Computed values

GGA-PBEsol predicts that interstitial Al in diamond cubic Si (space group Fd-3m) (charge +2, 1 unpaired electron) has an isotropic on-site force constant of Al of 7.5 eV/Å².
GGA-PBEsol gives Al on C's site in 4H-SiC (space group P63mc) (4H polytype, hexagonal (h) C site, charge +3, 2 unpaired electrons, Al relaxed off the site, like an interstitial beside a vacancy) (remark: its small supercell probably lowers the symmetry; from a small supercell, whose images affect the defect strongly) an Al self-force constant along the softest principal axis of 11.0 eV/Å², an intermediate principal on-site spring constant k_mid of aluminum of 21.0 eV/Å² and a largest eigenvalue of the on-site force-constant matrix of Al of 22.2 eV/Å².